Computed values

At the r2SCAN meta-GGA level, spinel Cu2GeO4 (space group I41/amd) shows a pressure shift rate of the highest-frequency vibrational mode of 0.9 cm-1/GPa, a Grüneisen parameter of the highest-frequency mode of 0.08, a minimum of −∂ln ωi/∂ln V over modes with ωi ≥ 50 cm-1 of -0.7 and a bulk modulus of 70 GPa.

At the r2SCAN meta-GGA level, BiBO3 (space group P21/c) shows a pressure shift rate of the highest-frequency vibrational mode of 6.2 cm-1/GPa, a Grüneisen parameter of the highest-frequency mode of 0.30 and a bulk modulus of 61 GPa.

At the r2SCAN+U level, Ca₃CoRhO₆ (space group P1̄, No. 2) shows a pressure shift rate of the highest-frequency vibrational mode of 4.7 cm-1/GPa, a Grüneisen parameter of the highest-frequency mode of 0.89, a minimum of −∂ln ωi/∂ln V over modes with ωi ≥ 50 cm-1 of 0.23 and a bulk modulus of 126 GPa.

At the r2SCAN meta-GGA level, DyGa (space group Cmcm, No. 63) shows a pressure shift rate of the highest-frequency vibrational mode of 4.1 cm-1/GPa, a Grüneisen parameter of the highest-frequency mode of 1.51, a minimum of −∂ln ωi/∂ln V over modes with ωi ≥ 50 cm-1 of 0.9 and a bulk modulus of 74 GPa.